Simulation summary

| compound | system | method | remark | result |
|---|---|---|---|---|
| Zn(C2H5)(ads) → Zn(ads) + C2H5(ads) on Cu(111) | - | harmonic transition-state theory on r2SCAN+rVV10//rev-vdW-DF2 | the same calculation in rev-vdW-DF2 missed its lab check on barriers | 200 °C forward rate constant, log10(k/s⁻¹) 2.8; 300 °C forward rate constant, log10(k/s⁻¹) 4.4; 400 °C forward rate constant, log10(k/s⁻¹) 5.5; log10 of the reverse reaction rate per site in s⁻¹ at unit coverages and 300 °C 9.3 |
| the reaction MoI4* → MoI3* + I* on Mo/Si-terminated tetragonal MoSi2(110) | - | harmonic transition-state theory on rev-vdW-DF2 | this method missed its lab check on barriers; the saddle has no imaginary mode on a rigid slab | 200 °C forward rate constant, log10(k/s⁻¹) 7.4; 300 °C forward rate constant, log10(k/s⁻¹) 8.4; 400 °C forward rate constant, log10(k/s⁻¹) 9.1; log10 of the reverse reaction rate per site in s⁻¹ at unit coverages and 300 °C 10.6; log10 of the reactive uptake coefficient per gas-surface collision at T = 300 °C 0.0 |
| reaction ring-C6* → chain-C6* on Si-terminated IrSi(011) (axes b < a < c) | chain-C6: a chain of bare carbon atoms, ring-C6: a ring of bare carbon atoms | harmonic transition-state theory on rev-vdW-DF2 | this method missed its lab check on barriers | 200 °C forward rate constant, log10(k/s⁻¹) 4.3; 300 °C forward rate constant, log10(k/s⁻¹) 6.0; 400 °C forward rate constant, log10(k/s⁻¹) 7.2; common logarithm of the rate constant of the back reaction in s⁻¹ at 300 °C 4.5 |
| NH* → H* + N* on NH-precovered Mo(110) (7.1 NH/nm²) | periodic surface cell of 1.12 square nanometres | harmonic transition-state theory on r2SCAN+rVV10//rev-vdW-DF2 | the same calculation in rev-vdW-DF2 missed its lab check on clean surfaces' barriers; the layer rearranges into a higher form than its reference, and a lower one may exist; the layer has a lower arrangement that the search missed; the search may have missed a lower arrangement of the layer | 200 °C forward rate constant, log10(k/s⁻¹) 2.1; 300 °C forward rate constant, log10(k/s⁻¹) 4.1; 400 °C forward rate constant, log10(k/s⁻¹) 5.5 |
| the reaction P2* → 2 P* on Al/Co-terminated CoAl(110) | - | harmonic transition-state theory on RPBE//rev-vdW-DF2 | the saddle has no imaginary mode on a rigid slab | 200 °C forward rate constant, log10(k/s⁻¹) 10.0; 300 °C forward rate constant, log10(k/s⁻¹) 10.5; 400 °C forward rate constant, log10(k/s⁻¹) 10.8; log10 of the reverse reaction rate per site in s⁻¹ at unit coverages and 300 °C 4.3 |
| the reaction CH2C* → CH2* + C* on Si-terminated NiSi2(111) | - | harmonic transition-state theory on rev-vdW-DF2 | this method missed its lab check on barriers; the surface itself rearranges; a much lower path may exist | 200 °C forward rate constant, log10(k/s⁻¹) -12.7; 300 °C forward rate constant, log10(k/s⁻¹) -8.2; 400 °C forward rate constant, log10(k/s⁻¹) -5.0; log10 of the reverse reaction rate per site in s⁻¹ at unit coverages and 300 °C 3.9 |
| reaction Ru(C2H5)Cp(CO)2* → Ru(C2H5)Cp(CO)* + CO* on Ru(0001) precovered with 3.1 C2H5 per nm² | periodic surface cell of 1.59 square nanometres | harmonic transition-state theory on RPBE//rev-vdW-DF2 | the barrier may be too high, as the path starts above the reactants' lowest state; may be too fast, as any rise to the separated fragments isn't counted; the reactant is unbound in this method, so this means little | 200 °C forward rate constant, log10(k/s⁻¹) 8.6; 300 °C forward rate constant, log10(k/s⁻¹) 9.5; 400 °C forward rate constant, log10(k/s⁻¹) 10.1 |
| CH3C(CH2)(CH3)N(a) → CH3C(CH2)CH3(a) + N(a) on the W(110) facet | - | harmonic transition-state theory on optB88-vdW//rev-vdW-DF2 | the same calculation in rev-vdW-DF2 missed its lab check on barriers | 200 °C forward rate constant, log10(k/s⁻¹) 6.3; 300 °C forward rate constant, log10(k/s⁻¹) 7.5; 400 °C forward rate constant, log10(k/s⁻¹) 8.4; log10 of the reverse reaction rate per site in s⁻¹ at unit coverages and 300 °C 2.6 |